r2SCAN on HSE06 geometries predicts that the Al_Hf-H_i complex in ferroelectric orthorhombic HfO2 (charge -1, spin 1/2, about C1 symmetry, nucleus: O with 4 Hf at 2.10 to 2.27 Å, 2.27 Å from the atom with the most spin) (remark: this charge is never the stable one; the electron may be partly the host's own; the sign means little, as η is near 1) has a ¹⁷O quadrupole coupling constant of 1.08 MHz.
PBEsol on HSE06 geometries gives the Ga_In-Ga_In complex in bixbyite In2O3 (charge +1, spin 1/2, on the In site with 6 O at a mean 2.18 Å and the In site with 6 O at a mean 2.19 Å, about C1 symmetry, nucleus: In with 6 O at 2.13 to 2.27 Å, 4.78 Å from the atom with the most spin) (remark: the isotropic part lacks core polarization) a ¹¹⁵In isotropic hyperfine constant of -58.7 MHz and an anisotropic ¹¹⁵In hyperfine interaction constant b (A∥ = a + 2b) of 2.94 MHz.
LAK on r2SCAN geometries predicts that an O atom (of a hydroxyl; neighbours Zn at 2.03 Å (which has 4 O), Zn at 2.07 Å (5 O), In at 2.35 Å (6 O); H at 0.970 Å; 0.97 Å from the defect) at interstitial H (charge +1; as a hydroxyl; nearest metals In at 2.5 Å, Zn at 2.5 Å, Zn at 2.5 Å, Ga at 2.8 Å and Zn at 3.1 Å) in amorphous InGaZnO4 (remark: such values missed their lab check; a learned potential made the glass) has a ¹⁷O quadrupole coupling C_Q (eQV_zz/h) of -6.40 MHz and an electric field gradient asymmetry parameter of 0.30.
r2SCAN+rVV10 predicts that a cluster of 3 Bi atoms on the clean rutile TiO2(110) surface (lowest flat-lying form) (remark: depends on the slab's thickness) has a closest Bi···Bi contact within the cluster of 2.91 Å, a shortest distance to a surface O atom of 2.22 Å, a Bader charge transfer from the cluster to the support (positive when the cluster loses electrons) of 0.88 e, a net Hirshfeld spin moment of the cluster of 0.0 μ_B and a cluster/support interaction energy with the isolated cluster kept at its adsorbed geometry (positive for attraction) of 1.95 eV.
LAK on r2SCAN geometries predicts that an O atom (bonded to 1 In, 1 Ga and 2 Zn; 2.95 Å from the defect) at an O vacancy holding one H (charge +1; as H on metal; the missing O was bonded to 1 In, 1 Ga and 2 Zn; nearest metals Ga at 1.8 Å, Zn at 2.0 Å, In at 2.5 Å, Zn at 2.6 Å and Ga at 3.2 Å) in amorphous phase of In-Ga-Zn-O with 1:1:4 cation stoichiometry (remark: such values missed their lab check; a learned potential made the glass) has a ¹⁷O quadrupole coupling C_Q (eQV_zz/h) of -2.48 MHz.
r2SCAN meta-GGA predicts that an O atom (neighbours Zn at 1.89 Å (which has 3 O), Zn at 1.96 Å (4 O), Zn at 2.00 Å (4 O), Zn at 2.10 Å (4 O); 2.46 Å from the defect) at an O vacancy (charge +2; the missing O was bonded to 1 In, 1 Ga and 2 Zn; nearest metals Ga at 1.9 Å, Zn at 2.3 Å, Zn at 2.3 Å, In at 2.8 Å and Zn at 3.4 Å) in amorphous phase of In-Ga-Zn-O with 1:3:2 cation stoichiometry (remark: such values missed their lab check; a learned potential made the glass) has a ¹⁷O quadrupole coupling C_Q (eQV_zz/h) of 3.55 MHz and an electric field gradient asymmetry parameter of 0.38.
optB88-vdW on rev-vdW-DF2 geometries gives an ordered monolayer of the alkyne C8H6 (R-C≡CH → RCC* + ½ H2, R = phenyl) on adsorbate-free Rh(111) surface (4.6 molecules per nm², 2 per cell) (remark: not checked against measurements; noisy by about 0.05 eV) a work function of the bare surface of 5.47 eV.
binary-encounter-Bethe (BEB) theory on G0W0 levels//ωB97X-D3(BJ) gives gaseous InCl2(hmds) (name: (bis(trimethylsilyl)amido)dichloroindium) (remark: not checked against measurements) an electron kinetic energy at the ionisation cross-section peak (E_peak) of 70 eV.
HSE06 on r2SCAN geometries predicts that a Ga atom (bonded to 6 O; 3.95 Å from the defect) at interstitial H (charge -1; as H on metal; nearest metals Ga at 1.5 Å, Ga at 2.4 Å, Ga at 3.1 Å, Ga at 3.2 Å and Ga at 3.3 Å) in amorphous Ga2O3 (remark: such values missed their lab check; a learned potential made the glass; usually not the lowest form at this charge) has a C_Q(⁷¹Ga) of 15.7 MHz.
r2SCAN with semicore states predicts that an In atom (bonded to 5 O at 2.06 to 2.21 Å) in amorphous ternary oxide containing indium and gallium in a mole ratio of 1 to 5 (defect-free, quenched sample 5) (remark: such values missed their lab check, which had only other elements; a learned potential made the glass) has an indium-115 quadrupolar coupling C_Q of -235 MHz.
RPBE//rev-vdW-DF2 gives loss of CH3CH(CH2)CH3 from Al(CH3CH(CH2)CH3)2(EtCp)* to give Al(CH3CH(CH2)CH3)(EtCp)* and CH3CH(CH2)CH3* on the mixed Al/Co termination of CoAl(110) (remark: the program warned about an electronic state; an adsorbate's ring lies on the surface, and has nearly left its metal) an activation energy from the adsorbed reactant of 0.26 eV.
r2SCAN+rVV10 predicts that a short-circuited TiN(111)/HfO2(001)/TiN(111) capacitor with a polar Pca2_1 film and Ti-terminated electrodes (8 cation planes thick, rock-salt TiN strained to fit the film, abrupt single-domain model, polarization counted from cubic fluorite, with 1/2 O removed and 1/2 F added for each outermost cation at its top interface) (remark: not checked against measurements; such voltages were far off in lab checks, mostly with the wrong sign) has a built-in bias from the top-minus-bottom electron barrier difference at zero electric displacement of -0.04 V.
r2SCAN meta-GGA predicts that a Zn atom (bonded to 4 O; 3.75 Å from the defect) at interstitial H (charge -1; as a hydroxyl; nearest metals Zn at 2.4 Å, Zn at 2.6 Å, Zn at 2.7 Å, Zn at 2.9 Å and Zn at 3.0 Å) in amorphous In-Zn oxide (In:Zn = 1:5) (remark: such values missed their lab check; a learned potential made the glass; it may ionize in a larger cell; metals trap two of the electrons, and in HSE06 such forms are almost never as stable as charge +1) has a nuclear quadrupole coupling constant C_Q of ⁶⁷Zn of 22.8 MHz and an electric field gradient asymmetry parameter of 0.14.
harmonic transition-state theory on RPBE//rev-vdW-DF2 gives NiCl2* → NiCl* + Cl* on a NiAl(110) slab (Al/Ni-terminated) with a preadsorbed Cl coverage of 7.5 nm⁻² (0.94 nm² cell) (remark: an adsorbed state may be short-lived; the saddle has no imaginary mode on a rigid slab; the layer rearranges into a higher form than its reference, and a lower one may exist) a lg(k_fwd/s⁻¹) at 200 °C of 11.9, a lg(k_fwd/s⁻¹) at 300 °C of 12.1 and a lg(k_fwd/s⁻¹) at 400 °C of 12.3.
r2SCAN meta-GGA gives Bi on Nb's site in ferroelectric LiNbO3 (space group R3c) a nearest-neighbour distance d_NN of Bi (neighbour: O), charge 0 of 2.05 Å, a Bi off-site displacement, q = 0 of 0.06 Å, a nearest-neighbour distance d_NN of Bi (neighbour: O), charge -2 of 2.20 Å and a Bi off-site displacement, q = -2 of 0.05 Å.
r2SCAN meta-GGA predicts that Mg,Nb-codoped polar orthorhombic ZrO2 (Pca2₁) with 3.12% Mg and 6.25% Nb on the cation sites (stress-free, one quasi-random Zr29Nb2MgO64 cell, uniform polarization reversal with oxygen crossing the cation planes, through Pbcm) (remark: not checked against measurements) has a ferroelectric switching barrier of 136.3 meV per formula unit, an energy of the polarization-reversed state with respect to the starting state, for a fixed dopant arrangement of -2.0 meV per formula unit and a spontaneous polarisation along c, taken as half the switched charge of 69.0 μC/cm2.